Computed values

HSE06 hybrid DFT run on interstitial H near the a-ZrO2/a-Al2O3 interface, 1.6 Å into the amorphous ZrO2 from interface 2, bonded to 1 O at charge +1, bonded to 2 Zr at charge -1 (remark: one site in one model; its depth differs with its charge; this method missed its lab check) finished: (+1/-1) charge transition level above the a-ZrO2 VBM = 3.56 eV, EC − Et (+1/-1, a-ZrO2) = 1.51 eV, (+1/-1) charge transition level above the a-Al2O3 VBM = 3.17 eV, EC − Et (+1/-1, a-Al2O3) = 2.27 eV